Simulation summary

| compound | case | functional | remark | result |
|---|---|---|---|---|
| H interstitial defect in a low-density amorphous InGaZnO₄ network (4.75 g cm⁻³) | realization no. 6 of the 168-atom cell | DD-PBE0 + transition-state theory with r2SCAN prefactors | a learned potential made the glass; the activation energy is too high, to judge by measurements | trap-limited defect diffusivity at 100 °C as log10(D in cm²/s), EF at the CBM, trapping in charge state -1 -32.3; trap-limited defect diffusivity at 200 °C as log10(D in cm²/s), EF at the CBM, trapping in charge state -1 -25.8; trap-limited defect diffusivity at 300 °C as log10(D in cm²/s), EF at the CBM, trapping in charge state -1 -21.5; trap-limited defect diffusivity at 400 °C as log10(D in cm²/s), EF at the CBM, trapping in charge state -1 -18.5 |
| an O vacancy in amorphous In-Ga oxide (In:Ga = 1:5) | 180-atom sample no. 5 | HISS + transition-state theory with r2SCAN prefactors | a learned potential made the glass; not checked against measurements | trap-limited defect diffusivity at 100 °C as log10(D in cm²/s), EF at the CBM, trapping in charge state 0 -36.4; trap-limited defect diffusivity at 200 °C as log10(D in cm²/s), EF at the CBM, trapping in charge state 0 -28.7; trap-limited defect diffusivity at 300 °C as log10(D in cm²/s), EF at the CBM, trapping in charge state 0 -23.7; trap-limited defect diffusivity at 400 °C as log10(D in cm²/s), EF at the CBM, trapping in charge state 0 -20.2 |